Computed values

r2SCAN with semicore states gives a Zn atom (bonded to 5 O at 2.01 to 2.16 Å) in amorphous In-Zn-O with In:Zn = 1:5 (defect-free, quenched sample 4) (remark: such values missed their lab check; a learned potential made the glass) a ⁶⁷Zn quadrupole coupling C_Q (eQV_zz/h) of 21.1 MHz. DFT-r2SCAN gives a Zn atom (bonded to 3 O; 3.54 Å from the defect) at interstitial H (charge -1; as a hydroxyl; nearest metals Zn at 2.5 Å, Zn at 2.5 Å, Zn at 2.6 Å, Zn at 2.6 Å and Zn at 2.9 Å) in amorphous Ga-Zn oxide (Ga:Zn = 1:5) (remark: such values missed their lab check; a learned potential made the glass; it may ionize in a larger cell; metals trap two of the electrons, and in HSE06 such forms are almost never as stable as charge +1; includes a lasting rearrangement of the glass) a ⁶⁷Zn quadrupole coupling C_Q (eQV_zz/h) of 14.0 MHz and a quadrupole asymmetry parameter η of 0.82. LAK on r2SCAN geometries gives a Zn atom (bonded to 4 O; 3.91 Å from the defect) at an O vacancy with one H 2.6 Å away (charge -1; as H on metal; the missing O was bonded to 3 In and 1 Zn; the metals nearest to the vacant site are In at 1.8 Å, Zn at 2.3 Å, In at 2.3 Å, In at 2.6 Å and Zn at 2.8 Å) in amorphous indium gallium zinc oxide with an atomic ratio of In:Ga:Zn = 2:1:3 (remark: such values missed their lab check; a learned potential made the glass; it may ionize in a larger cell; metals trap two of the electrons, and in HSE06 such forms are almost never as stable as charge +1) a ⁶⁷Zn quadrupole coupling C_Q (eQV_zz/h) of -16.2 MHz. HSE06 on r2SCAN geometries gives a Zn atom (bonded to 5 O; to 4 O without the defect; 3.92 Å from the defect) at interstitial H (charge -1; as H on metal; nearest metals Ga at 1.5 Å, Ga at 2.4 Å, Ga at 2.6 Å, Ga at 3.0 Å and Ga at 3.1 Å) in amorphous Ga-Zn-O with Ga:Zn = 5:1 (remark: such values missed their lab check; a learned potential made the glass; usually not the lowest form at this charge; the sign means little, as η is near 1) a ⁶⁷Zn quadrupole coupling C_Q (eQV_zz/h) of -33.0 MHz. DFT-r2SCAN gives a Zn atom (bonded to 4 O; 3.74 Å from the defect) at an O vacancy holding two H (charge +2; as one H on metal and a hydroxyl; the missing O was bonded to 1 Ga and 3 Zn; nearest metals Ga at 1.7 Å, Zn at 2.1 Å, Zn at 2.3 Å, Zn at 2.9 Å and Ga at 3.4 Å) in amorphous Ga-Zn oxide (Ga:Zn = 1:2) (remark: such values missed their lab check; a learned potential made the glass) a ⁶⁷Zn quadrupole coupling C_Q (eQV_zz/h) of -17.2 MHz and a quadrupole asymmetry parameter η of 0.69. LAK on r2SCAN geometries gives a Zn atom (neighbours O at 1.93, 1.94 and 2.06 Å; H at 1.74 Å; nearest metal Zn at 2.85 Å; 1.74 Å from the defect) at interstitial H (charge -1; as H on metal; nearest metals Zn at 1.7 Å, In at 1.9 Å, Zn at 2.8 Å, Zn at 3.0 Å and Zn at 3.4 Å) in amorphous In-Zn-O with In:Zn = 2:1 (remark: such values missed their lab check; a learned potential made the glass; usually not the lowest form at this charge; includes a lasting rearrangement of the glass) a ⁶⁷Zn quadrupole coupling C_Q (eQV_zz/h) of -25.1 MHz and a quadrupole asymmetry parameter η of 0.51. LAK on r2SCAN geometries predicts that a Zn atom (bonded to 4 O; 3.44 Å from the defect) at an O vacancy with one H 2.9 Å away (charge -1; as H on metal; the missing O was bonded to 4 Zn; the metals nearest to the vacant site are Zn at 1.5 Å, Zn at 1.6 Å, Zn at 1.8 Å, Zn at 2.3 Å and Zn at 3.2 Å) in amorphous In-Zn-O with In:Zn = 1:2 (remark: such values missed their lab check; a learned potential made the glass; it may ionize in a larger cell; metals trap two of the electrons, and in HSE06 such forms are almost never as stable as charge +1) has a ⁶⁷Zn quadrupole coupling C_Q (eQV_zz/h) of -6.4 MHz. DFT-r2SCAN predicts that a Zn atom (bonded to 4 O; 3.20 Å from the defect) at interstitial H (charge -1; as H on metal; nearest metals In at 1.8 Å, Zn at 2.5 Å, Zn at 2.6 Å, Zn at 2.7 Å and Zn at 3.2 Å) in amorphous In-Zn-O with In:Zn = 1:3 (remark: such values missed their lab check; a learned potential made the glass; usually not the lowest form at this charge) has a ⁶⁷Zn quadrupole coupling C_Q (eQV_zz/h) of 19.2 MHz and a quadrupole asymmetry parameter η of 0.16. HSE06 on r2SCAN geometries predicts that a Zn atom (bonded to 4 O; 2.99 Å from the defect) at an O vacancy (charge 0; the missing O was bonded to 2 In and 2 Zn; nearest metals Zn at 1.7 Å, In at 1.8 Å, In at 2.1 Å, Zn at 2.3 Å and Zn at 3.0 Å) in amorphous In-Zn oxide (In:Zn = 1:1) (remark: such values missed their lab check; a learned potential made the glass) has a ⁶⁷Zn quadrupole coupling C_Q (eQV_zz/h) of 27.2 MHz. LAK on r2SCAN geometries predicts that a Zn atom (bonded to 4 O; 3.57 Å from the defect) at an O vacancy holding one H (charge +1; as H on metal; the missing O was bonded to 2 Ga and 2 Zn; nearest metals Ga at 1.8 Å, Ga at 2.1 Å, Zn at 2.4 Å, Zn at 2.4 Å and Zn at 3.5 Å) in amorphous Ga-Zn oxide (Ga:Zn = 1:1) (remark: such values missed their lab check; a learned potential made the glass; the sign means little, as η is near 1) has a ⁶⁷Zn quadrupole coupling C_Q (eQV_zz/h) of 13.3 MHz. DFT-r2SCAN predicts that a Zn atom (bonded to 4 O; 3.20 Å from the defect) at an O vacancy with one H 3.0 Å away (charge -1; as H on metal; the missing O was bonded to 1 In and 2 Zn; the metals nearest to the vacant site are In at 1.5 Å, Zn at 1.7 Å, Zn at 2.6 Å, Ga at 3.1 Å and Zn at 3.1 Å) in amorphous In-Ga-Zn oxide (In:Ga:Zn = 1:1:4) (remark: such values missed their lab check; a learned potential made the glass; metals trap two of the electrons, and in HSE06 such forms are almost never as stable as charge +1) has a ⁶⁷Zn quadrupole coupling C_Q (eQV_zz/h) of -24.8 MHz and a quadrupole asymmetry parameter η of 0.75. HSE06 on r2SCAN geometries predicts that a Zn atom (bonded to 4 O; 3.77 Å from the defect) at an O vacancy holding one H (charge -1; as H on metal; the missing O was bonded to 3 In; nearest metals In at 1.7 Å, In at 1.7 Å, In at 2.2 Å, Zn at 3.1 Å and Zn at 3.3 Å) in reduced-density amorphous InGaZnO4 (ρ = 4.75 g cm⁻³) (remark: such values missed their lab check; a learned potential made the glass; it may ionize in a larger cell; metals trap two of the electrons, and in HSE06 such forms are almost never as stable as charge +1) has a ⁶⁷Zn quadrupole coupling C_Q (eQV_zz/h) of 32.2 MHz. LAK on r2SCAN geometries predicts that a Zn atom (bonded to 5 O; 3.81 Å from the defect) at an O vacancy holding two H (charge +2; as one H on metal and a hydroxyl; the missing O was bonded to 3 Ga and 1 Zn; nearest metals Ga at 1.8 Å, Ga at 2.0 Å, Ga at 2.4 Å, Zn at 2.7 Å and Ga at 3.5 Å) in amorphous indium gallium zinc oxide with an atomic ratio of In:Ga:Zn = 1:4:1 (remark: such values missed their lab check; a learned potential made the glass; the sign means little, as η is near 1) has a ⁶⁷Zn quadrupole coupling C_Q (eQV_zz/h) of -11.1 MHz. LAK on r2SCAN geometries gives a Zn atom (bonded to 2 O and 1 H; to 3 O without the defect; 1.45 Å from the defect) at an O vacancy holding one H (charge -1; as H on metal; the missing O was bonded to 1 Ga and 3 Zn; nearest metals Zn at 1.5 Å, Ga at 1.7 Å, Zn at 2.0 Å, Zn at 2.3 Å and Ga at 3.4 Å) in amorphous indium gallium zinc oxide with an atomic ratio of In:Ga:Zn = 1:3:6 (remark: such values missed their lab check; a learned potential made the glass; metals trap two of the electrons, and in HSE06 such forms are almost never as stable as charge +1) a ⁶⁷Zn quadrupole coupling C_Q (eQV_zz/h) of -11.0 MHz. LAK on r2SCAN geometries predicts that a Zn atom (bonded to 4 O at 1.89 to 2.14 Å) in amorphous indium gallium zinc oxide with an atomic ratio of In:Ga:Zn = 2:3:1 (defect-free, quenched sample 8) (remark: such values missed their lab check; a learned potential made the glass) has a ⁶⁷Zn quadrupole coupling C_Q (eQV_zz/h) of 26.8 MHz. HSE06 on r2SCAN geometries predicts that a Zn atom (bonded to 4 O; 3.17 Å from the defect) at an O vacancy (charge 0; the missing O was bonded to 1 Ga and 3 Zn; nearest metals Zn at 1.2 Å, Ga at 1.4 Å, Zn at 3.0 Å, Zn at 3.2 Å and Ga at 3.2 Å) in amorphous indium gallium zinc oxide with an atomic ratio of In:Ga:Zn = 1:3:2 (remark: such values missed their lab check; a learned potential made the glass; includes a lasting rearrangement of the glass) has a ⁶⁷Zn quadrupole coupling C_Q (eQV_zz/h) of 23.1 MHz.